First-principles data

| crystal | case | theory | result |
|---|---|---|---|
| titanium-doped o-HfO2 (Pbcn), dopant content 12.5% of cation sites | in-plane cell vectors of the polar phase's (001) plane scaled by -2% biaxial strain, own orientation of lowest energy, one special quasi-random Hf28Ti4O64 cell | r2SCAN+rVV10 | ECN of Ti 5.6; average bond distance of Ti to its bonded neighbors 1.962 Å; ECN of Hf 5.8; average bond distance of Hf to its bonded neighbors 2.074 Å; ECN of O 2.9; average bond distance of O to its bonded neighbors 2.057 Å |
| titanium-doped o-Hf0.5Zr0.5O2 (Pbcn), dopant content 12.5% of cation sites | in-plane cell vectors of the polar phase's (001) plane scaled by -2% biaxial strain, own orientation of lowest energy, one special quasi-random Hf14Zr14Ti4O64 cell | r2SCAN+rVV10 | ECN of Ti 5.6; average bond distance of Ti to its bonded neighbors 1.961 Å; ECN of Hf 5.8; average bond distance of Hf to its bonded neighbors 2.074 Å; ECN of Zr 5.7; average bond distance of Zr to its bonded neighbors 2.091 Å |
| Ti-substituted Pca2₁ HfO2, 6.25% of cation sites | in-plane cell vectors of the polar phase's (001) plane scaled by +1% biaxial strain, own orientation of lowest energy, one special quasi-random Hf30Ti2O64 cell | r2SCAN+rVV10 | ECN of Ti 5.7; average bond distance of Ti to its bonded neighbors 2.007 Å; ECN of Hf 6.7; average bond distance of Hf to its bonded neighbors 2.132 Å; ECN of O 3.4; average bond distance of O to its bonded neighbors 2.122 Å |